Calculated properties

## MnTiF6 [P-1], -3% biaxial strain in the (010) plane
PET-OMat-S (machine-learned potential) results
volume: 14.6 Å³ per atom

## NbBi<sub>2</sub>KO<sub>6</sub> [C2/m]
SevenNet-0 (machine-learned potential) results
volume: 16.4 Å³ per atom

## YZn2AlGa [Pmm2]
PBEsol results
volume: 17.7 Å³ per atom

## NbZrCN [Pmma], (001) in-plane biaxial strain of -0.5%
SevenNet-0 (machine-learned potential) results
volume: 11.9 Å³ per atom

## Ag<sub>3</sub>Au<sub>2</sub> [Immm]
PET-OMAD-S (machine-learned potential) results
volume: 16.7 Å³ per atom

## RhLiNa<sub>2</sub>H<sub>6</sub> [P-3m1]
PBEsol results
volume: 11.4 Å³ per atom

## CSe<sub>2</sub> (carbon diselenide) [P4<sub>2</sub>/mnm], p = 3 GPa, P41212 before relaxation
r2SCAN+D3(BJ) results
volume: 24.5 Å³ per atom

## PbH<sub>2</sub>S<sub>2</sub> [P-3m1]
LDA results
volume: 19.4 Å³ per atom